Computed values

| Crystal | Space group | Method | Mean separation ⟨d⟩ between scandium and its 7 closest neighbors [Å] | Mean separation ⟨d⟩ between indium and its 7 closest neighbors [Å] |
|---|---|---|---|---|
| Sc7InO12 | No. 6 | DFT (r2SCAN) | 2.203 | 2.273 |